Computed values

amorphous InGaZnO4 of low density (5.53 g/cm³), O atom (of a hydroxyl; neighbours Zn at 2.01 Å (which has 4 O), Ga at 2.09 Å (5 O), In at 2.25 Å (6 O); H at 0.990 Å; 0.99 Å from the defect) at interstitial H (charge -1; as a hydroxyl; nearest metals Zn at 2.4 Å, Ga at 2.4 Å, Ga at 2.5 Å, Ga at 2.6 Å and In at 2.7 Å) by LAK ΔSCF on r2SCAN geometries (remark: a learned potential made the glass; metals trap two of the electrons, and in HSE06 such forms are almost never as stable as charge +1; includes a lasting rearrangement of the glass; without the cell's charged background, about 0.2 eV higher per unit of positive charge) → ΔEB(O 1s) with respect to the pristine-film O average 1.09 eV